Simulation summary

Task: estimate the SevenNet-0 (machine-learned potential) result for Cs₂AuAs [#63].
Answer: E_f -0.5 eV/atom